Calculated properties

At the DFT-LDA level, AlAgY (P63/mmc, no. 194) shows a computed energy band gap of 0.00 eV.